First-principles data

[DFT (PBEsol)] ZnLaScO4 (I4mm): mean electron mass = 0.66 m_e
[SevenNet-0 (machine-learned potential)] HfN (F-43m): bulk modulus = 183 GPa; vs experiment: HfN (rock salt, Fm-3m): bulk modulus 306 GPa
[DFT (r2SCAN)] cubic Sr2PbGeO6 (Fm-3m), keeping the Sr2PbSnO6 lattice: mean distance to the nearest neighbour = 2.170 Å, mean distance from the Ge site to its 6 nearest neighbours = 1.947 Å
[RPBE] trigonal Ga3AsSb2 (P3m1): density of states within about 0.2 eV of the Fermi level = 0.027 states/eV per atom
[MACE-MPA-0 (machine-learned potential)] tetragonal La2TiFeO6 (P4/mmm), at 5 GPa: volume = 12.0 Å³/atom
[DFT (PBEsol)] Cu3Au-type Pt3Sn, (110) in-plane biaxial strain of -1.5%: density of states within about 0.2 eV of the Fermi level = 0.297 states/eV per atom, mean Fermi velocity = 3.134 10⁵ m/s, energy relative to the unstrained cell = 6.581 meV/atom, mean in-plane stress, positive in tension = -4.343 GPa
[DFT (PBE)] orthorhombic NbMo (Cmmm), +0.75% [010]/[100] shear strain: lowest optical phonon at the zone centre (negative if imaginary) = 190.0 cm⁻¹
[SevenNet-l3i5 (machine-learned potential)] Li2GaAlO4 (C2/m): lowest optical phonon at the zone centre (negative if imaginary) = 210.9 cm⁻¹